Mg2CdZnS4 [I-42m], Hg substituting for Cd, 1 in 5; PET-OMat-S (machine-learned potential); substitutional energy 1.05 eV
CaSc₂Zr₃N₆ [P1̄], point defect Ti(Zr) (site 2 of 2), substituted fraction x = 1/9; DFT (PBEsol); substitutional energy 0.59 eV
Mg₂SnZnO₄ [Pm], point defect Ga(Sn), substituted fraction x = 1/4; r²SCAN+D3(BJ)-ATM; substitutional energy -0.07 eV
Co3GaAl3 [R-3m], In substituting for Ga, 1 in 4; PET-OMat-S (machine-learned potential); substitutional energy 1.04 eV